HSE06 hybrid DFT run on near-interface V_Ga at the Al₂O₃/In₀.₅Ga₀.₅As(001) interface, As-terminated, interface 1, upper (001) surface of In₀.₅Ga₀.₅As, As-terminated, adjoining Al₂O₃: site 5.4 Å within In₀.₅Ga₀.₅As, bonded to 4 As (remark: one site in one model) finished: net spin moment, q = -2 = 1 μ_B, closest As–As distance across the vacancy at charge -2 = 3.46 Å, highest Hirshfeld atomic spin density, on As, q = -2 = 0.51 μ_B
HSE06 hybrid DFT run on O vacancy near the interfaces of Al₂O₃ over SiO₂ on Si(001), interface no. 4, lower (001) face of Si/amorphous SiO₂, 1.4 Å from the interface into the SiO₂, site coordinated by 2 Si (remark: one site in one model) finished: net spin moment, q = -1 = 1 μ_B, closest Si–Si distance across the vacancy at charge -1 = 2.94 Å, highest Hirshfeld atomic spin density, on Si, q = -1 = 0.32 μ_B
HSE06 hybrid DFT run on a Si vacancy near the interface of Si4O5N2 on Si(001), 2.1 Å into the Si from interface 1, at a site bonded to 4 Si (remark: one site in one model; a broken-symmetry spin state) finished: net spin moment, q = 0 = 0.00 μ_B, closest Si–Si distance across the vacancy at charge 0 = 2.74 Å, highest Hirshfeld atomic spin density, on Si, q = 0 = 0.53 μ_B
HSE06 hybrid DFT run on interstitial H near the interface of nitrided SiO₂ on 4H-SiC(112̄0), 0.2 Å into the 4H-SiC from interface 1, bonded to 1 N at charge +1, bonded to 1 Si at charge -1 (remark: one site in one model) finished: net spin moment, q = +1 = 0.00 μ_B, shortest bond length of the H atom, to N, charge state +1 = 1.027 Å, intrinsic atomic orbital charge, H atom, q = +1 = 0.33 e
HSE06 hybrid DFT run on V_O near the a-HfO₂/a-Al₂O₃ interface, 4.1 Å from interface 1 in a-HfO₂, coordinated by 3 Hf (remark: one site in one model) finished: net spin moment, q = +2 = 0.00 μ_B, closest Hf–Hf distance across the vacancy at charge +2 = 4.15 Å
HSE06 hybrid DFT run on P_Mo in free-standing monolayer 2H-MoS₂ (remark: such sites, shapes and spins missed their lab check) finished: net spin polarization N_↑ − N_↓ in the -1 charge state = 0.0 μ_B, dNN(P–S), q = -1 = 2.19 Å, Bader charge of the P atom in charge state -1 = 0.98 e
HSE06 hybrid DFT run on substitutional defect (NH₂)_Te in an unsupported 2H-MoTe₂ monolayer (remark: the spin is unsure; may be a broken-symmetry spin state; such sites, shapes and spins missed their lab check) finished: net spin polarization N_↑ − N_↓ in the -2 charge state = 1 μ_B
HSE06 hybrid DFT run on interstitial H near the interface of SiO2 on relaxed Si0.5Ge0.5(001), 0.3 Å from interface 1 inside Si₀.₅Ge₀.₅, charge-dependent bonding: 2 Si at +1, 1 Si at -1 (remark: one site in one model) finished: net spin moment, q = 0 = 1 μ_B, shortest bond length of the H atom, to Si, charge state 0 = 1.490 Å, intrinsic atomic orbital charge, H atom, q = 0 = -0.19 e, highest Hirshfeld atomic spin density, on Si, q = 0 = 0.43 μ_B